Calculated properties

Crystal & Space group & System & Method & Remark & Result \\
\hline
Ti₂AlN & P6₃/mmc & Sc_Ti defect & optB86b-vdW on r2SCAN geometries & not checked against measurements & solution energy (against bulk Sc and bulk Ti) 0.25 eV \\
4H-SiC & P6₃mc & complex formed by vanadium substituting for Si and interstitial H, 4H polytype, charge +1, spin 1/2, on the quasi-cubic site of Si, about C1 symmetry, nucleus: H with 1 C at 1.09 Å and 1 V at 1.85 Å, part of the defect, 1.85 Å from the atom with the most spin & HSE06 & - & isotropic ¹H hyperfine coupling a -6.05 MHz; axial ¹H hyperfine coupling b (A∥ = a + 2b) 12.9 MHz; net spin on the atom (in its Voronoi cell) 0.023 electrons; net s spin on the atom (in its PAW sphere) -0.001 electrons; net p spin on the atom (in its PAW sphere) 0.001 electrons \\
dimerized Si₀.₅Ge₀.₅(100) with OH at the Si end and H at the Ge end of each dimer, on alternating sides of the row & - & etch step (*Ge)2(*GeH)Si(OH) + H2O(g) + H2O(g) → (*Ge)2Si(OH)2 + *GeH2 + H2O(g) (H2O breaking the Si-Ge dimer bond, with a second H2O as the proton's relay), at the Si that starts bonded to O at 1.66, Ge at 2.39, Ge at 2.39 and Ge at 2.46 Å, whose 2.46 Å bond breaks, 1.22 nm² cell & r2SCAN+rVV10 & one random arrangement of the alloy & Si-O distance at the transition state (a bond that the reaction forms) 1.72 Å; O-H distance at the transition state (a bond that the reaction forms) 1.07 Å; Ge-H distance at the transition state (a bond that the reaction forms) 2.34 Å; O-H distance at the transition state (a bond that the reaction breaks, shorter of two) 0.99 Å; O-H distance at the transition state (a bond that the reaction breaks, longer of two) 1.41 Å; Si-Ge distance at the transition state (a bond that the reaction breaks) 3.47 Å \\
tetragonal SrTiO₃(001) with a SrO top layer, initially bare, after 9.9 HCl per nm² are adsorbed & - & 1.21 nm² cell & r2SCAN+rVV10 & a rebuilt layer, which a real surface needn't reach & highest occupied level of the slab's upper half (relative to vacuum) -8.21 eV; lowest unoccupied level of the slab's upper half (relative to vacuum) -5.33 eV \\
surface reaction W((CH₃)₃CN)_ads → W_ads + (CH₃)₃CN_ads on W(110) & - & - & harmonic transition-state theory on RPBE//rev-vdW-DF2 & a bond is so stretched that an adsorbate may be little more than its pieces; a ligand is bound by another atom than usual & log10 of the forward rate constant in s⁻¹ (200 °C) 5.0; log10 of the forward rate constant in s⁻¹ (300 °C) 6.4; log10 of the forward rate constant in s⁻¹ (400 °C) 7.3 \\
monoclinic ZrO₂ & P2₁/c & Al_Zr–Fᵢ, charge -1, spin 1/2, about C1 symmetry, nucleus: Al with 5 O at 1.83 to 2.14 Å, part of the defect, 3.62 Å from the atom with the most spin & DD-PBE0 on HSE06 geometries & this charge is never the stable one; the isotropic part lacks core polarization & isotropic ²⁷Al hyperfine coupling a -0.21 MHz; axial ²⁷Al hyperfine coupling b (A∥ = a + 2b) 0.31 MHz \\
thermal ALD of Co on Co(0001) from Co(CH2CHCH2)(CO)3, then O2 & - & doses: 10 Pa for 2 s then 100 Pa for 10 s, with 5 s purges & a mean-field microkinetic model on RPBE//rev-vdW-DF2 (worse than guessing on published processes) & this model missed its lab check; the growth of metal is probably false, as such processes give oxides; the model has no sink for the precursor's carbon, so any that stays limits growth; saturation is unsure, as dense layers rebuild the surface; no growth of Co, with solid Co3O4 favoured; that may be false, as this functional puts deposition too far uphill & net Co growth per cycle (100 °C) 0.00 atoms/nm² \\
fluorinated α-Al₂O₃(0001) with 10.2 F/nm² & - & reaction Al* + 3 F* + NH3(g) → Al vacancy + AlF2(NH2)(g) + HF(g) at a top Al atom (originally bonded to 3 F and 3 O), in a rebuilt form of the surface, 1.37 nm² cell & rev-vdW-DF2//r2SCAN+rVV10 & r2SCAN+rVV10 missed its lab check on which materials etch; the surface has many rebuilt forms, and lower ones may exist & overall reaction energy per atom removed 4.91 eV \\
wurtzite AlN & - & Mg_Al–Hᵢ, charge +1, spin 1/2, about Cs symmetry, nucleus: Al with 4 N at 1.89 Å, 2.9 Å from the atom with the most spin & DD-PBE0 on HSE06 geometries & rough, as it's sensitive to the k-mesh; the isotropic part lacks core polarization & isotropic ²⁷Al hyperfine coupling a 7.98 MHz; axial ²⁷Al hyperfine coupling b (A∥ = a + 2b) 0.45 MHz \\
the reaction chd* → cyclo[CH2CHCHCHCHCH]* + H* on Rh(111) precovered with 7.9 CO per nm² & - & 1.01 nm² cell, chd: 1,3-cyclohexadiene & harmonic transition-state theory on rev-vdW-DF2 & this method missed its lab check on clean surfaces' barriers; any barrier to entering the layer is left out & log10 of the reaction probability per collision from the gas (300 °C, if the layer doesn't block it) 0.0 \\
NbN & Fm3̄m & in tension along [210], other stresses relaxed & r²SCAN & in r2SCAN the structure is unstable, or nearly so, even before it's strained & volume change (at 6.9% tensile strain) 1.8 %; volume change (at 7.5% tensile strain) 1.5 % \\
gaseous TiCl4(AsH3) & - & name: (arsine)tetrachlorotitanium & CCSD(T)//ωB97X-D3(BJ) & not checked against measurements & vertical ionization energy 10.09 eV; adiabatic ionization energy 9.33 eV \\
bare (001) surface of monoclinic HfO₂ & - & surface O atom (bonded to 2 Hf, and to Hf of the adsorbate; 0.1 Å above the adsorbate-free surface's top heavy atom) beside intact adsorbed HfCl4, coverage 0.95 per nm² & HSE06 ΔSCF on r2SCAN+rVV10 geometries & its lab check passed, but had no case like this; the surface is metastable, as it has a lower form; partly dissociated, with a bond stretched by over 18%; a bond of the surface opens & core-level O 1s binding energy (from the vacuum level of the adsorbate-free surface, calibrated to one measured line) 535.58 eV; core-level O 1s binding-energy shift (relative to the substrate's own line) -0.46 eV \\
Gd on the Hf sublattice paired with a missing O atom at the 180° ferroelectric domain wall on (100) in polar orthorhombic (Pca2₁) Hf₀.₅Zr₀.₅O₂ & - & with the tetragonal pattern reversed and the polar layers in register, cations ordered in planes that alternate along c, charge +1, defect at (0, 0, 0) and (0.25, -0.25, 0.25) of the non-polar parent's cell, 3-fold O site, one defect per 51 Å² of wall, wall moving with oxygen crossing the cation plane & LDA on r2SCAN+rVV10 geometries & not checked against measurements & barrier for the same area of wall without the defect 0.138 eV \\
low-cristobalite SiO₂(101) with 4.9 F per nm² & - & ligand transfer F* + BI3 → I* + BFI2, which hands I to a top Si atom (originally bonded to 3 O and 1 F), 1.63 nm² cell & ωB97M-V//r2SCAN+rVV10 with a CCSD(T) cluster correction & not checked against measurements & adsorption energy before reaction (negative if bound) -0.43 eV; reaction energy (from the separated reactants to the separated products) 0.08 eV; reaction energy (from the separated reactants to the adsorbed products, before desorption) -0.33 eV; desorption energy of the gaseous product 0.40 eV \\
aqueous half-reaction [Cu(C₉H₆NO)(H₂O)₄]⁺ + e⁻ → [Cu(C₉H₆NO)(H₂O)] + 3 H₂O & - & ligand, in any protonation state: 8-hydroxyquinolinate & LC-ωPBE-D3(BJ)/SMD//B3LYP-D4 with no outer waters and a literature proton hydration energy & the same calculation in ωB97M-V/SMD missed its lab check; the method's mean absolute error on like measurements is 0.44 V & standard reduction potential vs SHE 0.29 V \\
ordered Hf₀.₅Zr₀.₅O₂ & Pc & N_O–Sr_Hf, polar orthorhombic phase, Hf and Zr in alternate (001) planes, charge 0, spin 1/2, on the O site with 2 Hf and 1 Zr at a mean 2.11 Å, about C1 symmetry, nucleus: O with 2 Hf at 1.99 to 2.18 Å and 1 Zr at 2.12 Å, 2.72 Å from the atom with the most spin & HSE06 & - & isotropic ¹⁷O hyperfine coupling a -6.79 MHz; axial ¹⁷O hyperfine coupling b (A∥ = a + 2b) -3.31 MHz; quadrupole coupling eQVzz/h of ¹⁷O 0.95 MHz; field-gradient asymmetry η 0.65; net spin on the atom (in its Voronoi cell) 0.018 electrons; net s spin on the atom (in its PAW sphere) 0.001 electrons \\
amorphous InGaO_x (In/Ga = 1/5) & - & O atom (of a hydroxyl; neighbours Ga at 1.95 Å (which has 4 O), Ga at 2.24 Å (5 O), In at 2.24 Å (6 O); H at 0.995 Å; 0.99 Å from the defect) at interstitial H (charge +1; as a hydroxyl; nearest metals Ga at 2.4 Å, Ga at 2.5 Å, Ga at 2.6 Å, In at 2.8 Å and Ga at 2.8 Å), 1 eV broadening, energy scale calibrated to ZnO's measured peak & r2SCAN with half a core hole & such values missed their lab check; a learned potential made the glass & onset of the O K-edge absorption (where the cross-section reaches 0.25 Mb) 533.83 eV; centroid of the O K-edge absorption (over 528 to 548 eV) 540.58 eV; peak energy of the O K-edge absorption (1st of 2 peaks) 538.1 eV; peak energy of the O K-edge absorption (2nd of 2 peaks) 541.6 eV \\
beta-Ga₂O₃ & - & S_O–Zn_Ga, charge +3, at a 6-fold site of Ga and a 4-fold site of O, C1 but nearly Cs symmetry, local vibrational mode: the 2nd highest of 2, an asymmetric O-S-O stretch & HSE06 at r2SCAN's lattice & its lab check passed, but had no case like this & harmonic wavenumber 943 cm-1 \\
amorphous In-Ga-Zn oxide (In:Ga:Zn = 1:4:1) & - & O atom (bonded to 2 In, 1 Ga and 1 Zn; 2.97 Å from the defect) at an O vacancy (charge 0; the missing O was bonded to 2 Ga and 1 Zn; nearest metals Zn at 1.3 Å, Ga at 1.5 Å, Ga at 2.9 Å, Ga at 3.2 Å and Ga at 3.3 Å) & r²SCAN & not checked against measurements; a learned potential made the glass; with the core hole its sign may differ & initial-state O 1s binding-energy shift (relative to its element's mean in the defect-free film) 0.23 eV; initial-state O 1s binding-energy shift (relative to the same atom without the defect) 0.12 eV \\
pristine Mo(110) after an uptake of 4.8 F atoms nm⁻² & - & recoil ejection of MoF2 from the surface, kick along the outward normal to the group MoF2 as a whole with ligands that it shared with its neighbours, which has 10 Mo-Mo and 4 F-Mo bonds to the surface and whose Mo lies 1.37 Å below the highest atom, 0.84 nm² cell at 0 K, one trajectory after a recoil of 10.04 eV & r2SCAN molecular dynamics & - & rise of the MoF2 (at 161.02 fs) 3.50 Å; rise of the MoF2 (at 203.51 fs) 4.00 Å \\
bare (111)-oriented iridium surface & - & ordered monolayer of the carboxylic acid C11H5F17O2 (R-COOH → RCOO* + ½ H2, R = 1H,1H,2H,2H-perfluorodecyl), 2.24 molecules per nm², 1 per cell & rev-vdW-DF2 & this kind of calculation missed its lab check; such changes were mostly too negative & change in work function on coating -1.04 eV \\
a-In–Ga–Zn–O with cation ratio In:Ga:Zn = 2:3:1 & - & Ga atom (bonded to 5 O at 1.85 to 2.09 Å), defect-free, quenched sample 7 & LAK on r2SCAN geometries & such values missed their lab check; a learned potential made the glass & quadrupole coupling C_Q of ⁷¹Ga -22.2 MHz \\
C₂H₅ adsorbed on Ru(0001) with an Cl precoverage of 5.9 nm⁻² & - & 1.02 nm² cell & r2SCAN+rVV10//rev-vdW-DF2 & the same calculation in rev-vdW-DF2 missed its lab check on clean surfaces & formation energy (against CH4(g) and H2(g)) 1.20 eV; change in adsorption energy from the clean surface (positive if weaker) 0.48 eV \\